Simulation summary

crystal & case & theory & remark & ΔE$_{seg}$ (bulk Al substitutional reference, negative = exothermic segregation) [eV] \\
\hline
Ni in the symmetric tilt Σ3(112)/[1$\bar{1}$0] GB of fcc Al & solute on the Al site 2.1 Å away from the interface plane, boundary area of 0.78 nm² per solute atom & r2SCAN & this method missed its lab check; may depend on the cell's size & -0.05 \\